First-principles data

With PBEsol, we obtain for substitutional silicon on the zinc site in wurtzite ZnSe (on 1 of 18 sublattice sites) a substitution energy of 2.61 eV.
Calculations on substitutional lead on the magnesium site in CaMg$_{2}$Ir (Cmcm) (on 1 of 16 sublattice sites) with r2SCAN yield a substitution energy of -0.04 eV.
Calculations on substitutional antimony on the tungsten site in TiW$_{2}$NbSe$_{8}$ (P$\bar{6}$m2) (on 1 of 8 sublattice sites) with rVV10 yield a substitution energy of 3.51 eV.
Calculations on substitutional titanium on the gallium site (site 2 of 4) in CdGa$_{4}$P$_{4}$S (Cm) (on 1 of 12 sublattice sites) with PBEsol yield a substitution energy of 0.54 eV.
With r2SCAN, we obtain for Si substituting for C (4-fold site) in CaC2-III (C2/m) (1 in 48) a substitution energy of 2.55 eV.
Calculations on substitutional platinum on the nickel site in γ-Ni$_{2}$SiO$_{4}$ (on 1 of 8 sublattice sites) with r2SCAN+rVV10 (remark: doubtful: it includes the strain energy of another functional's geometry) yield a substitution energy of 4.51 eV.
With HSE06, we obtain for substitutional cobalt on the nickel site in Ti$_{3}$NiS$_{6}$ (P$\bar{3}$1c) (on 1 of 4 sublattice sites) a substitution energy of 0.36 eV.
Calculations on substitutional tantalum on the vanadium site in NaVO$_{2}$F$_{2}$ (P2$_{1}$) (on 1 of 4 sublattice sites) with r2SCAN yield a substitution energy of -1.85 eV.
With r2SCAN, we obtain for substitutional boron on the carbon site (next to 3 Nb and 2 Ta) in TaNbC$_{2}$ (P$\bar{6}$m2) (on 1 of 16 sublattice sites) (remark: doubtful) a substitution energy of 0.56 eV.
Calculations on substitutional chlorine on the selenium site (site 2 of 2) in Sn$_{6}$Sb$_{2}$TeSe$_{3}$ (P$\bar{1}$) (on 1 of 9 sublattice sites) with PET-MAD-S 1.6 (machine-learned potential) yield a substitution energy of -0.74 eV.
Calculations on substitutional scandium on the hafnium site (next to 2 S, 1 Se and 3 Te) in Hf$_{3}$S$_{2}$SeTe$_{3}$ (Cm) (on 1 of 9 sublattice sites) with r2SCAN+D3(BJ) yield a substitution energy of -0.49 eV.
With PBEsol, we obtain for substitutional indium on the palladium site in TiPdNi$_{4}$ (F$\bar{4}$3m) (on 1 of 4 sublattice sites) a substitution energy of -0.41 eV.